- sodium yttrium indium bromide NaYIn$_{2}$Br$_{6}$ (R3, No. 146), +5.4% shear, axes [0001] and [11$\bar{2}$0]: GGA-PBEsol (remark: without LO-TO splitting) highest Γ-point phonon frequency 192 cm⁻¹
- BeHg2MgTe4 (I-4): TASK conduction-band effective mass 0.17 m_0
- BiScSeTe$_{2}$ (R$\bar{3}$m, No. 166): r²SCAN (remark: doubtful: it includes the strain energy of another functional's geometry) E$_{f}$ -0.9 eV per atom
- intermetallic LaLuZrGa$_{2}$ (I$\bar{4}$m2, No. 119), under 4 GPa pressure: PET-OMat-S (machine-learned potential) softest optical mode frequency at q = 0 (negative if unstable) 65.78 cm⁻¹
- SrSnTeO$_{6}$ (P312, No. 149): PET-OMAD-S (machine-learned potential) elastic stiffness c44 38.56 GPa, polycrystalline Poisson's ratio ν (Hill average) 0.292, longitudinal sound speed in the polycrystalline material 5.252 km s⁻¹, transverse elastic wave velocity in the polycrystal 2.847 km s⁻¹, Debye temperature from elastic wave velocities 384.7 K
- RbIBr$_{2}$ (R$\bar{3}$m, No. 166): r²SCAN (remark: doubtful) hole effective mass (harmonic mean over directions) 2.083 m_0
- SnTiSi$_{2}$O$_{7}$ (C2, No. 5), at the lattice parameters of SnZrSi$_{2}$O$_{7}$: r²SCAN theoretical lowest direct bandgap 1.952 eV
- Si3Ge7 (R3m), -2% biaxial strain in the (0001) plane: HSE06 volume per atom 21 Å³ per atom
- TlSbF$_{6}$ (C2/m, No. 12): GGA-PBEsol volume per atom 25 Å³ per atom
- CdAl$_{4}$P$_{4}$Se (R3m, No. 160): MACE-MPA-0 (machine-learned potential) softest optical mode frequency at q = 0 (negative if unstable) 43.57 cm⁻¹
- strontium nickel silicide SrNiSi$_{2}$ (R3m, No. 160): WC N(E) within ~0.2 eV of E$_{F}$ 0.386 states/eV per atom, ⟨v$_{F}$⟩ 4.270 10⁵ m/s
- intermetallic Mg$_{3}$ZrTi$_{2}$Pd$_{6}$ (Immm, No. 71): HISS volume per atom 16 Å³ per atom